DFT results

[PBEsol+SOC] Na₃ClBr₂ (space group P-3m1): elastic Debye temperature = 238.1 K
[SevenNet-0 (machine-learned potential)] Sc₂AsPO₆ (space group R3m): elastic Debye temperature = 368.8 K
[PET-OMat-S (machine-learned potential)] Na2HgSiSeTe3 (space group Cm): elastic Debye temperature = 135.8 K
[GGA-PBEsol] B₇N₄P₃ (space group I-4m2): elastic Debye temperature = 1355 K
[GGA-PBEsol] YTaO₄ (space group C2/m): elastic Debye temperature = 342.9 K
[HSE] VRuCo₂ (space group P4/mmm): elastic Debye temperature = 595.5 K
[DFT-LDA] GeSnSSe (space group Cm): elastic Debye temperature = 239.1 K
[GGA-PBEsol] AgNiP (space group F-43m): elastic Debye temperature = 267.4 K
[r²SCAN] HfW2TiO8 (space group Cmmm): elastic Debye temperature = 535.1 K
[GGA-PBEsol] Ba2HgCu (space group R3m): elastic Debye temperature = 96.42 K
[GGA-PBEsol] Ti3NiN (space group Cmcm): elastic Debye temperature = 596.7 K
[optB88-vdW] Sr₂PBr (space group I4₁/amd): elastic Debye temperature = 259.0 K